Calculated properties

r2SCAN gives the Σ83 (735)[11-2] symmetric tilt grain boundary in rock-salt ZrN (remark: not checked against measurements) a reversible work of separation into plain, relaxed crystal faces of 2.87 J m-2 and a Griffith work of fracture of the perfect crystal on the boundary planes of 5.20 J m-2.